DFT results

## bilayer of MoSiGeN4 (N-Si-N-Mo-N-Ge-N from the bottom) on MoSi2N4 sliding from AbBcBbA BcCaCcB to AbBcBbA CaAbAaC stacking, sites lettered from the bottom, anions in capitals, strained to a common lattice
LDA results
remark: not checked against measurements; the LDA lacks long-range dispersion
interlayer binding energy (in AbBcBbA BcCaCcB stacking): 9.30 meV/Å²

## elementary step cyclo[CH$_2$CH$_2$CH$_2$CH$_2$CH$_2$CH$_2$CHCH]* → cyclo[CH$_2$CH$_2$CH$_2$CHCH$_2$CH$_2$CHCH]* + H* on the Rh(100) surface
optB88-vdW//rev-vdW-DF2 results
remark: the same calculation in rev-vdW-DF2 missed its lab check
energy barrier for the surface reaction from the adsorbed initial state: 0.77 eV
TS energy vs. gas-phase reactant: -1.06 eV

## ZB GaAs, point defect N$_{i}$, net spin 1 μB at charge 0 and 0 μB at charge -1
DD-r2SCAN results
remark: such values missed their lab check
PL band width W(0 K) for hole capture by the -1 state: 0.15 eV

## clean Ge(001)-(2×1) surface, reaction H2S(g) → SH* + H* (dissociative adsorption) at neighbouring atoms of two dimers in one row (bare Ge and bare Ge), 2.56 nm² cell
transition-state theory on RPBE//r2SCAN+rVV10 results
remark: r2SCAN+rVV10 missed its lab check on barriers
log10 of the gas-surface reaction rate in s⁻¹ per free site at a reactant gas pressure of 1 Torr and 500 °C: 1.9
log10(k/s⁻¹) from the adsorbed state at 300 °C: 10.4
log10(k/s⁻¹) from the adsorbed state at 400 °C: 10.6